DFT results

Formula; Space group; Case; Method; Remark; Result
AlNiFeTi; F-43m, #216; +4.5% isotropic strain within the (001) plane; r2SCAN meta-GGA; -; "density of states within about 0.2 eV of the Fermi level 0.402 states/eV per atom; mean Fermi velocity 3.273 10⁵ m/s; spin polarisation near the Fermi level 71.35 %; largest spin moment on one atom 1.335 μB; energy relative to the unstrained cell 42.54 meV/atom; mean in-plane stress, positive in tension 11.51 GPa"
WVSi2C4; P3m1, #156; -; SCAN; -; density of states within about 0.2 eV of the Fermi level 0.298 states/eV per atom
FeCaO2; P4/mmm, #123; in the unit cell of CaCuO2; optB88-vdW+U; -; "density of states within about 0.2 eV of the Fermi level 0.072 states/eV per atom; spin polarisation near the Fermi level 19.37 %; largest spin moment on one atom 3.696 μB"
AgCuMnSiTe4; I-4; -; DFT (PBEsol); -; "density of states within about 0.2 eV of the Fermi level 0.132 states/eV per atom; spin polarisation near the Fermi level -6.26 %; largest spin moment on one atom 4.199 μB"
Ni5Ag; P4/mmm; -; optB88-vdW; -; "density of states within about 0.2 eV of the Fermi level 1.504 states/eV per atom; spin polarisation near the Fermi level -76.20 %; largest spin moment on one atom 0.639 μB"
Sc3Zn2Ge; P-3m1; -; DFT (PBEsol); -; "density of states within about 0.2 eV of the Fermi level 0.588 states/eV per atom; shear modulus (Hill average) 45.33 GPa; Young's modulus (Hill average) 115.9 GPa; elastic constant C11 171.8 GPa; elastic constant C12 58.72 GPa; elastic constant C13 36.58 GPa"
Pt2S2SeTe; P3m1; -; DFT-LDA; doubtful: it relaxed to a cell whose proportions differ from the given one's by over 8%; density of states within about 0.2 eV of the Fermi level 0.295 states/eV per atom
Au3SF2; Immm, #71; uniaxial [100] strain of +2.4%; PBEsol+D3(BJ); -; density of states within about 0.2 eV of the Fermi level 0.252 states/eV per atom
CaRuRhAs2; I-4m2; -; WC; -; density of states within about 0.2 eV of the Fermi level 0.399 states/eV per atom
CuSr; R-3m, #166; uniaxial [0001] strain of -1%; r2SCAN+SOC; -; "density of states within about 0.2 eV of the Fermi level 0.538 states/eV per atom; mean Fermi velocity 5.173 10⁵ m/s; energy relative to the unstrained cell 0.366 meV/atom; uniaxial stress, positive in tension -0.350 GPa"
InBi; P4/nmm; +2.4% biaxial strain in the (001) plane; WC; doubtful; density of states within about 0.2 eV of the Fermi level 0.373 states/eV per atom
Mo3N; P-6m2, #187; -; r2SCAN meta-GGA; -; "density of states within about 0.2 eV of the Fermi level 1.132 states/eV per atom; mean Fermi velocity 2.868 10⁵ m/s"